V4SiC3 in #194
functional: DFT (r2SCAN)
spread of the superconducting gap over the Fermi surface in r2SCAN, with any correction for spin-orbit coupling: 68 %
London penetration depth without defects in r2SCAN, with any correction for spin-orbit coupling: 70 nm
coherence length without defects in r2SCAN, with any correction for spin-orbit coupling: 17 nm
product of λ and the phonons' mean square energy in r2SCAN, with any correction for spin-orbit coupling: 1407 meV²
logarithmic mean energy of the phonons that couple: 31.7 meV

rubidium manganese nitride (RbMnN2) in #227
functional: DFT (r2SCAN)
spread of the superconducting gap over the Fermi surface in r2SCAN, with any correction for spin-orbit coupling: 20 %
London penetration depth without defects in r2SCAN, with any correction for spin-orbit coupling: 58 nm
coherence length without defects in r2SCAN, with any correction for spin-orbit coupling: 29 nm
product of λ and the phonons' mean square energy in r2SCAN, with any correction for spin-orbit coupling: 1975 meV²
logarithmic mean energy of the phonons that couple: 36.6 meV

titanium molybdenum carbide (TiMo2C2) in #164
functional: DFT (r2SCAN)
spread of the superconducting gap over the Fermi surface in r2SCAN, with any correction for spin-orbit coupling: 59 %
London penetration depth without defects in r2SCAN, with any correction for spin-orbit coupling: 52 nm
coherence length without defects in r2SCAN, with any correction for spin-orbit coupling: 488 nm
product of λ and the phonons' mean square energy in r2SCAN, with any correction for spin-orbit coupling: 912 meV²
logarithmic mean energy of the phonons that couple in r2SCAN, with any correction for spin-orbit coupling: 31.6 meV

Nb-Au-In compound Nb9AuIn in #107, spin-orbit: if heavy
functional: Eliashberg theory (on r²SCAN's linear response, with PBEsol's spin-orbit correction)
spread of the superconducting gap over the Fermi surface in r2SCAN, with any correction for spin-orbit coupling: 57 %
product of λ and the phonons' mean square energy in r2SCAN, with any correction for spin-orbit coupling: 222 meV²

Ti2Nb2C3Cl2 in #166
functional: DFT (r2SCAN)
spread of the superconducting gap over the Fermi surface in r2SCAN, with any correction for spin-orbit coupling: 30 %
London penetration depth without defects in r2SCAN, with any correction for spin-orbit coupling: 73 nm
coherence length without defects in r2SCAN, with any correction for spin-orbit coupling: 32 nm
product of λ and the phonons' mean square energy in r2SCAN, with any correction for spin-orbit coupling: 933 meV²
logarithmic mean energy of the phonons that couple in r2SCAN, with any correction for spin-orbit coupling: 22.9 meV

scandium zirconium nitride (ScZr3N4) in #221
functional: DFT (r2SCAN)
spread of the superconducting gap over the Fermi surface in r2SCAN, with any correction for spin-orbit coupling: 58 %
London penetration depth without defects in r2SCAN, with any correction for spin-orbit coupling: 32 nm
coherence length without defects in r2SCAN, with any correction for spin-orbit coupling: 150 nm
product of λ and the phonons' mean square energy in r2SCAN, with any correction for spin-orbit coupling: 1085 meV²
logarithmic mean energy of the phonons that couple: 34.7 meV

zirconium niobium carbide (ZrNb2C3) in #164
functional: DFT (r2SCAN)
spread of the superconducting gap over the Fermi surface in r2SCAN, with any correction for spin-orbit coupling: 20 %
London penetration depth without defects: 48 nm
coherence length without defects in r2SCAN, with any correction for spin-orbit coupling: 66 nm
product of λ and the phonons' mean square energy in r2SCAN, with any correction for spin-orbit coupling: 1233 meV²
logarithmic mean energy of the phonons that couple in r2SCAN, with any correction for spin-orbit coupling: 29.0 meV

lanthanum silicide (LaSi2) in #131
functional: DFT (r2SCAN)
spread of the superconducting gap over the Fermi surface in r2SCAN, with any correction for spin-orbit coupling: 24 %
London penetration depth without defects in r2SCAN, with any correction for spin-orbit coupling: 61 nm
coherence length without defects in r2SCAN, with any correction for spin-orbit coupling: 117 nm
product of λ and the phonons' mean square energy in r2SCAN, with any correction for spin-orbit coupling: 449 meV²
logarithmic mean energy of the phonons that couple in r2SCAN, with any correction for spin-orbit coupling: 20.0 meV

Sc3O2S2 in C2/m
functional: DFT (r2SCAN)
spread of the superconducting gap over the Fermi surface in r2SCAN, with any correction for spin-orbit coupling: 38 %
London penetration depth without defects in r2SCAN, with any correction for spin-orbit coupling: 98 nm
coherence length without defects in r2SCAN, with any correction for spin-orbit coupling: 74 nm
product of λ and the phonons' mean square energy in r2SCAN, with any correction for spin-orbit coupling: 635 meV²
logarithmic mean energy of the phonons that couple: 27.8 meV

Ti4NbC3N2 in #12
functional: DFT (r2SCAN)
spread of the superconducting gap over the Fermi surface in r2SCAN, with any correction for spin-orbit coupling: 52 %
London penetration depth without defects in r2SCAN, with any correction for spin-orbit coupling: 43 nm
coherence length without defects in r2SCAN, with any correction for spin-orbit coupling: 144 nm
product of λ and the phonons' mean square energy in r2SCAN, with any correction for spin-orbit coupling: 1270 meV²
logarithmic mean energy of the phonons that couple: 39.6 meV

palladium copper silver hydride (Pd4Cu2AgH3) in #107
functional: DFT (r2SCAN)
spread of the superconducting gap over the Fermi surface in r2SCAN, with any correction for spin-orbit coupling: 174 %
London penetration depth without defects in r2SCAN, with any correction for spin-orbit coupling: 46 nm
coherence length without defects in r2SCAN, with any correction for spin-orbit coupling: 130 nm
product of λ and the phonons' mean square energy in r2SCAN, with any correction for spin-orbit coupling: 961 meV²
logarithmic mean energy of the phonons that couple: 25.0 meV

vanadium molybdenum carbide (VMo2C2) in #166
functional: DFT (r2SCAN)
spread of the superconducting gap over the Fermi surface in r2SCAN, with any correction for spin-orbit coupling: 50 %
London penetration depth without defects in r2SCAN, with any correction for spin-orbit coupling: 50 nm
coherence length without defects in r2SCAN, with any correction for spin-orbit coupling: 59 nm
product of λ and the phonons' mean square energy in r2SCAN, with any correction for spin-orbit coupling: 862 meV²
logarithmic mean energy of the phonons that couple in r2SCAN, with any correction for spin-orbit coupling: 25.3 meV

Y6Al2N in Fm-3m
functional: DFT (r2SCAN)
spread of the superconducting gap over the Fermi surface in r2SCAN, with any correction for spin-orbit coupling: 77 %
London penetration depth without defects in r2SCAN, with any correction for spin-orbit coupling: 96 nm
coherence length without defects in r2SCAN, with any correction for spin-orbit coupling: 49 nm
product of λ and the phonons' mean square energy in r2SCAN, with any correction for spin-orbit coupling: 409 meV²
logarithmic mean energy of the phonons that couple in r2SCAN, with any correction for spin-orbit coupling: 17.1 meV

scandium zirconium nitride (ScZr4N4) in #87
functional: DFT (r2SCAN)
spread of the superconducting gap over the Fermi surface in r2SCAN, with any correction for spin-orbit coupling: 87 %
London penetration depth without defects in r2SCAN, with any correction for spin-orbit coupling: 62 nm
coherence length without defects: 34 nm
product of λ and the phonons' mean square energy in r2SCAN, with any correction for spin-orbit coupling: 1258 meV²
logarithmic mean energy of the phonons that couple in r2SCAN, with any correction for spin-orbit coupling: 34.1 meV

technetium silicide (Tc5Si3) in #123
functional: DFT (r2SCAN)
spread of the superconducting gap over the Fermi surface in r2SCAN, with any correction for spin-orbit coupling: 169 %
London penetration depth without defects in r2SCAN, with any correction for spin-orbit coupling: 46 nm
coherence length without defects in r2SCAN, with any correction for spin-orbit coupling: 286 nm
product of λ and the phonons' mean square energy in r2SCAN, with any correction for spin-orbit coupling: 340 meV²
logarithmic mean energy of the phonons that couple in r2SCAN, with any correction for spin-orbit coupling: 22.3 meV

hexagonal close-packed Ru
functional: DFT (r2SCAN)
spread of the superconducting gap over the Fermi surface in r2SCAN, with any correction for spin-orbit coupling: 44 %
London penetration depth without defects in r2SCAN, with any correction for spin-orbit coupling: 27 nm
coherence length without defects in r2SCAN, with any correction for spin-orbit coupling: 490 nm
product of λ and the phonons' mean square energy in r2SCAN, with any correction for spin-orbit coupling: 288 meV²
logarithmic mean energy of the phonons that couple: 23.7 meV